DFT results

Bi₂O₂Se (space group I4/mmm), -1.6% uniaxial strain along [001] | PET-OMat-S+D3(BJ) (machine-learned potential) (remark: without LO-TO splitting) | top optical phonon 430 cm⁻¹
WO3 (space group Pm-3m), +0.5% biaxial strain in the (001) plane | AM05 (remark: without LO-TO splitting) | top optical phonon 572 cm⁻¹